Calculated properties

Formula, Symmetry, Functional, Formation energy [eV per atom]
Pt2MoW, #123, MS2, -0.3